Computed values

1. F hopping along Si³⁺-O-Si⁴⁺ at a Si(111)/SiO2 interface, model B (across 22: Si-O-Si 137°) at -2.4% strain with charge -1: HSE06 formation energy E_f with respect to the atom in crystalline silicon and a host of the same charge -2.09 eV
2. (11-21) ruthenium grain boundary decorated with S interstitials in voids 1 and 2 and S substitutions on both the dilated and compressed lattice sites: r²SCAN GB segregation energy E_seg per defect -1.97 eV, specific grain-boundary energy -4.98 J m-2, excess free volume 2.70 angstrom
3. Si migration along the Si²⁺–O–Si³⁺ path at the Si(110)/SiO2 interface under -0.1% strain (model D, across-type path 12, Si–O–Si angle 134°): HSE06 formation energy with respect to the atom in crystalline silicon 3.56 eV, reaction energy of the hop 0.420 eV, energy barrier for the hop 1.30 eV
4. a Σ13(320) grain boundary in Mo with its roomy atom taken out and its tight atom taken out: LDA (VASP, on a learned potential's structure, grain ang: 13, mesh ang: 16, relaxed ang: 9) GB segregation energy E_seg per defect -1.67 eV, specific grain-boundary energy 2.935 J m-2